O3SiSr (space group Pm-3m), point defect F_i^{0}, 40-atom cell, μ_i = μ_i(pure element) / PBEsol / ΔE_f: 3.48 eV
GeMn3 (space group Pm-3m), point defect Pt_Ge, 1/8 substitution / PBEsol+DMFT / largest long-lived d-shell local moment in the paramagnetic state: 1.973 μB / largest unscreened (instantaneous) d-shell local moment: 2.633 μB
Zr3Ag5, (110) film, about 7 Å thick, with Au for the outermost Ag / HSE06 / work function: 4.20 eV
Al4SrY (space group F-43m), point defect Sr_i^{0}, 24-atom cell, μ_i = μ_i(pure element) / PET-OMAD-S (machine-learned potential) / ΔE_f: 5.12 eV